Calculated properties

crystal & symmetry & system & theory & remark & result \\
\hline
SiH$_2$I$_2$* dissociation to SiHI$_2$* + H* on the Ni/Si termination of NiSi(111), EtCp-precovered at 1.9 nm⁻² & - & simulation cell of 1.54 nm² in the surface plane & harmonic transition-state theory on rev-vdW-DF2 & this method missed its lab check on clean surfaces' barriers; the saddle has no imaginary mode on a rigid slab & log10 k$_f$(200 °C) in s⁻¹ 12.1; log10 k$_f$(300 °C) in s⁻¹ 12.1; log10 k$_f$(400 °C) in s⁻¹ 12.1; log10 of the backward rate constant in site⁻¹ s⁻¹ at 300 °C and unit coverages 2.8; base-10 logarithm of the reaction probability per incident gas molecule at 300 °C, if not blocked by the layer 0.0 \\
cubic boron nitride & - & hydrogen interstitial next to a silicon-for-boron substitution, charge +1, spin 1/2, about C3v symmetry, nucleus: N with 4 B at 1.56 to 1.60 Å and 1 H at 1.79 Å, 1.79 Å from the atom with the most spin, mean of 3 alike & DD-PBE0 on HSE06 geometries & this charge is never the stable one & isotropic part of the nitrogen-14 hyperfine tensor 18.2 MHz; nitrogen-14 anisotropic hyperfine parameter (A∥ − a)/2 3.33 MHz; C$_Q$(¹⁴N) -0.41 MHz; Voronoi spin population of the atom 0.054 electrons \\
the reaction Pt(CH3)2(CO)2* → Pt(CH3)(CO)2* + CH3* on Si-terminated PtSi(011) (axes b < a < c) precovered with 5.7 I per nm² & - & 1.58 nm² cell & RPBE//rev-vdW-DF2 & the surface itself rearranges; the layer rearranges into a higher form than its reference, and a lower one may exist; the reactant is unbound in this method, so this means little & activation energy from the adsorbed reactant 3.41 eV \\
MoF$_6$* dissociation to MoF$_5$* + F* on F/Mo(110) with an initial coverage of 10.7 F atoms/nm² & - & simulation cell of 1.12 nm² in the surface plane & r²SCAN+rVV10//rev-vdW-DF2 & this method puts whole depositions too far uphill; the layer rearranges into a higher form than its reference, and a lower one may exist; an adsorbed state may be short-lived; it may split as it lands; the layer has a lower arrangement that the search missed & energy of reaction with all species adsorbed separately -1.27 eV \\
nitrogen vacancy with an added fluorine atom near the interface of Al$_2$O$_3$ deposited on GaN(0001) & - & d = 0.9 Å into GaN, interface 2: N-polar GaN(000$\bar{1}$)/Al$_2$O$_3$ & HSE & one site in one model; this method missed its lab check & isotropic 69Ga hyperfine splitting constant of the atom bearing the most spin density, in the +1 charge state 995.2 MHz \\
WC & P-6m2 & dissolved La, rich limits set by the pure elements or spontaneous vacancies, ignoring other compounds & r²SCAN & this method missed its lab check; may not be converged with the cell's size; this route is in doubt & equilibrium activation energy Q for diffusion via W vacancies in the W-rich limit, measured from its lowest-energy site 9.07 eV; C-rich equilibrium activation enthalpy of diffusion via V_W, with its most stable site as the zero of energy 8.61 eV \\
monoclinic HfO2(010) between TiN(001) electrodes & - & O atom (bonded to 4 Hf at 2.09 to 2.48 Å; 2.5 Å from the defect's centre; 4.2 Å into the monoclinic HfO2(010) from the electrode's outer plane) at an O vacancy (4.4 Å into the monoclinic HfO2(010) from the electrode's outer plane) in a stack & PBEsol ΔSCF on r²SCAN geometries & atoms' shifts narrowly missed their lab check; one small model of the interface; the stack has a lower, rebuilt form; the shift's zero is unsure by a few tenths of an eV & O 1s binding energy shift referenced to the average in defect-free monoclinic HfO$_2$(010) at 3–5.5 Å from the metal 0.28 eV; O 1s ΔBE, initial-state part (ref. mean line 3–5.5 Å from the metal in defect-free m-HfO$_2$(010)) 0.43 eV; O 1s ΔBE, final-state part (ref. mean line 3–5.5 Å from the metal in defect-free m-HfO$_2$(010)) -0.15 eV \\
4H-SiC & P63mc & B on Si's site next to Cl on C's site, 4H polytype, charge -1, spin 1/2, on the hexagonal site of C and the quasi-cubic site of Si, about C1 symmetry, nucleus: Si with 4 C at 1.88 to 1.90 Å, 2.67 Å from the atom with the most spin & HSE & the isotropic part lacks core polarization & smallest-magnitude principal value of the ²⁹Si hyperfine tensor -8.33 MHz; ²⁹Si principal hyperfine coupling constant (intermediate in magnitude) -8.52 MHz; ²⁹Si HF tensor principal value A$_{ii}$ (largest in magnitude) -13.3 MHz \\
Ni2Al3 & P-3m1 & Mn migration by the vacancy mechanism, on Ni's site, paired with a vacancy of Ni & r²SCAN & - & Bader charge of Mn in the lowest-energy configuration -1.39 e; μ(Mn) in the lowest-energy state 3.12 μB; relaxation volume in the lowest-energy state 4.2 Å^3; shortest Mn–Al interatomic distance in the most stable configuration 2.48 angstrom; shortest Mn–Ni interatomic distance in the most stable configuration 2.65 angstrom \\
gold (Au) & Fm$\bar{3}$m, cubic & interstitial C atom at a coherent twin interface on the (111) plane & PBEsol on rescaled r²SCAN geometries (VASP) & not checked against measurements & E$_{seg}$ at the most favorable fault site, negative for attraction to the fault -0.094 eV \\
Mo migration along the fcc Rh Σ11 (113)[1$\bar{1}$0] symmetric tilt GB & - & - & GGA-PBEsol & the same calculation in r2SCAN missed its lab check & migration barrier of the Mo_Rh–V_Rh complex in the [1$\bar{1}$0] direction 1.04 eV; migration barrier of the Mo_Rh–V_Rh complex in the [33$\bar{2}$] direction 2.04 eV \\
ordered Hf$_{0.5}$Zr$_{0.5}$O$_2$ & Pc, monoclinic & nitrogen interstitial, total magnetic moment 1 μB for q = +2 and 0 μB for q = +1, metastable configuration at q = +1 & r²SCAN + one-dimensional multiphonon theory with HSE06 coupling & other routes probably dominate; such values missed their lab check badly, and real capture can be far faster & direct non-radiative multiphonon capture cross-section for electrons at room temperature, defect initially in charge state +2 1.4e-20 cm² \\